Calculated properties

When the reaction Ru(C6H6)(chd)(g) + SiCl4(g) + H2(g) → RuSi(s) + 2 C6H6(g) + 4 HCl(g) (chd: 1,3-cyclohexadiene) is calculated with RPBE//rev-vdW-DF2 (remark: this method missed its lab check, putting depositions too far uphill), the ΔEel for the reaction is 0.21 eV, the free energy change of the reaction at 200 °C, 1 bar of each gas is -2.12 eV, the free energy change of the reaction at 300 °C, 1 bar of each gas is -2.56 eV and the free energy change of the reaction at 400 °C, 1 bar of each gas is -2.99 eV. We ran DFT (LDA) on tetragonal (P42/nmc) HfO2 with Sr on 6.25% of the cation sites and compensating vacancies on 3.12% of the O sites, with the dopants filling adjacent cation planes in turn, normal to the polar phase's b axis (stress-free, Hf30Sr2O62 cell) (remark: the same calculation in r2SCAN+rVV10 missed its lab check; the tetragonal cell is distorted, and is tetragonal only on average) and found that its average clamped static dielectric constant is 29.2, its lowest principal static dielectric constant at constant strain is 24.2, its ε2^S (static, ε1^S ≤ ε2^S ≤ ε3^S, principal values) is 26.0 and its largest eigenvalue of the static dielectric tensor at fixed strain is 37.5. When adsorbed HCOOH on Cu(111) is calculated with detailed balance with unit sticking on r2SCAN+rVV10//rev-vdW-DF2 (remark: the same calculation in rev-vdW-DF2 missed its lab check on binding energies), the log10 of the desorption rate constant in s⁻¹ at 200 °C is 9.8, the log10 of the desorption rate constant in s⁻¹ at 300 °C is 10.8 and the log10 of the desorption rate constant in s⁻¹ at 400 °C is 11.5. We ran r2SCAN with half a core hole on an O atom (neighbours Ga at 1.82 Å (which has 4 O), Zn at 1.95 Å (4 O), In at 2.23 Å (5 O)) in amorphous In-Ga-Zn oxide (In:Ga:Zn = 4:2:3) (defect-free, quenched sample 2, 1 eV broadening, energy scale calibrated to ZnO's measured peak) (remark: not checked against measurements; a learned potential made the glass) and found that its oxygen K-edge photoabsorption cross section at peak 1 of 3 is 1.17 Mb, its O K-edge XAS peak cross-section (peak 2 of 3) is 0.77 Mb and its O K-edge XANES intensity at the top of peak 3 of 3 (as a cross section) is 0.53 Mb.